Computed values

compound, space group, theory, remark, result
cubic Co4Al3Ge, Im-3m, r²SCAN, -, maximum atomic magnetic moment μ_max 0.76 μ_B; saturation magnetization 0.00 T; spin polarization ratio at the Fermi energy (absolute value) 0.00 %; E(lowest non-FM order) − E(FM) -11 meV per magnetic atom
orthorhombic Ba2CeMnO5, Imma, r2SCAN+U, -, maximum atomic magnetic moment μ_max 3.86 μ_B; saturation magnetization 0.00 T; E(lowest non-FM order) − E(FM) -58 meV per magnetic atom
triclinic Hg8Cd7VTe8S8, P1, r2SCAN+rVV10, the magnetic order is undecided, maximum atomic magnetic moment μ_max 2.34 μ_B; saturation magnetization 0.04 T; E(lowest non-FM order) − E(FM) 1 meV per magnetic atom
orthorhombic Sr8Y3Cu8GaNb4O32, Imm2, r²SCAN, -, maximum atomic magnetic moment μ_max 0.53 μ_B; saturation magnetization 0.00 T
monoclinic CoHF3, P2_1/c, r2SCAN+rVV10, -, maximum atomic magnetic moment μ_max 2.60 μ_B; saturation magnetization 0.00 T; E(lowest non-FM order) − E(FM) -8 meV per magnetic atom
monoclinic RaMo(AsO4)2, C2/m, r2SCAN+U, -, maximum atomic magnetic moment μ_max 1.10 μ_B; saturation magnetization 0.00 T; E(lowest non-FM order) − E(FM) -9 meV per magnetic atom
Ti3Al5, P4/mmm, r²SCAN, the magnetic order is undecided, maximum atomic magnetic moment μ_max 0.30 μ_B; saturation magnetization 0.00 T; spin polarization ratio at the Fermi energy (absolute value) 0.00 %; E(lowest non-FM order) − E(FM) -3.3 meV per magnetic atom
rhombohedral Ba3Sn2, R-3, HSE06, the magnetic order is undecided, maximum atomic magnetic moment μ_max 0.02 μ_B; saturation magnetization 0.01 T
MoZn6, Fm-3m, r²SCAN, -, maximum atomic magnetic moment μ_max 0.15 μ_B; saturation magnetization 0.02 T; spin polarization ratio at the Fermi energy (absolute value) 72 %; E(lowest non-FM order) − E(FM) 4 meV per magnetic atom
monoclinic Co3Pd4, C2/m, r²SCAN, -, maximum atomic magnetic moment μ_max 2.24 μ_B; saturation magnetization 0.92 T; spin polarization ratio at the Fermi energy (absolute value) 66 %; E(lowest non-FM order) − E(FM) 63 meV per magnetic atom
orthorhombic UPtGe, Pnma, r²SCAN, -, maximum atomic magnetic moment μ_max 2.30 μ_B; saturation magnetization 0.00 T; spin polarization ratio at the Fermi energy (absolute value) 0.00 %; E(lowest non-FM order) − E(FM) -50 meV per magnetic atom
tetragonal Bi31CoO32Se16, P4mm, r²SCAN, the magnetic order is undecided, maximum atomic magnetic moment μ_max 2.52 μ_B; saturation magnetization 0.03 T; spin polarization ratio at the Fermi energy (absolute value) 19 %; E(lowest non-FM order) − E(FM) 0.0 meV per magnetic atom
tetragonal Pd4Cu, I4/m, r²SCAN, -, maximum atomic magnetic moment μ_max 0.31 μ_B; saturation magnetization 0.20 T; spin polarization ratio at the Fermi energy (absolute value) 60 %; E(lowest non-FM order) − E(FM) 7.7 meV per magnetic atom
In3CrO6, R-3, r2SCAN+U, the magnetic order is undecided, maximum atomic magnetic moment μ_max 2.48 μ_B; saturation magnetization 0.00 T; E(lowest non-FM order) − E(FM) -2 meV per magnetic atom
ScU4N5, R-3m, r²SCAN, -, maximum atomic magnetic moment μ_max 1.60 μ_B; saturation magnetization 0.00 T; spin polarization ratio at the Fermi energy (absolute value) 0.00 %; E(lowest non-FM order) − E(FM) -44 meV per magnetic atom
rhombohedral Gd16Bi15GaO48, R3, r²SCAN, the magnetic order is undecided, maximum atomic magnetic moment μ_max 6.87 μ_B; saturation magnetization 0.00 T; E(lowest non-FM order) − E(FM) -3 meV per magnetic atom
tetragonal Ca8Y, I4/mmm, r²SCAN, -, maximum atomic magnetic moment μ_max 0.58 μ_B; saturation magnetization 0.00 T; spin polarization ratio at the Fermi energy (absolute value) 0.00 %; E(lowest non-FM order) − E(FM) -31 meV per magnetic atom
Pd3Cu, R-3m, r²SCAN, the magnetic order is undecided, maximum atomic magnetic moment μ_max 0.36 μ_B; saturation magnetization 0.15 T; spin polarization ratio at the Fermi energy (absolute value) 48 %; E(lowest non-FM order) − E(FM) 0.2 meV per magnetic atom
triclinic TiV2O4, P-1, r2SCAN+U, -, maximum atomic magnetic moment μ_max 1.77 μ_B; saturation magnetization 0.00 T; E(lowest non-FM order) − E(FM) -69 meV per magnetic atom
tetragonal MnCoGa, I4mm, r²SCAN, -, maximum atomic magnetic moment μ_max 3.54 μ_B; saturation magnetization 1.52 T; spin polarization ratio at the Fermi energy (absolute value) 100 %; E(lowest non-FM order) − E(FM) 53 meV per magnetic atom
tetragonal GdHg2Sn, P4/mmm, r²SCAN, -, maximum atomic magnetic moment μ_max 7.18 μ_B; saturation magnetization 0.00 T; spin polarization ratio at the Fermi energy (absolute value) 0.00 %; E(lowest non-FM order) − E(FM) -25 meV per magnetic atom
monoclinic Ag8Pt(BC4N4)7(CN)4, Cm, PBE0, -, maximum atomic magnetic moment μ_max 0.57 μ_B; saturation magnetization 0.01 T
tetragonal HfVAs, I4/mmm, r²SCAN, -, maximum atomic magnetic moment μ_max 0.93 μ_B; saturation magnetization 0.00 T; spin polarization ratio at the Fermi energy (absolute value) 0.00 %; E(lowest non-FM order) − E(FM) -19 meV per magnetic atom
orthorhombic Gd11InAl20O48, F222, r²SCAN, the magnetic order is undecided, maximum atomic magnetic moment μ_max 6.88 μ_B; saturation magnetization 0.09 T; E(lowest non-FM order) − E(FM) -1 meV per magnetic atom